DFT results

zinc-blende HgTe, ε_[110] = -0.8%, uniaxial by MACE-MPA-0 (machine-learned potential) -> ΔE vs. the undeformed cell 0.301 meV/atom, uniaxial normal stress (compression negative) -0.324 GPa
wurtzite CdS, +1% (10-10) biaxial strain by DFT (LDA) -> ΔE vs. the undeformed cell 1.154 meV/atom, mean in-plane stress σ∥ (positive = tensile) 0.876 GPa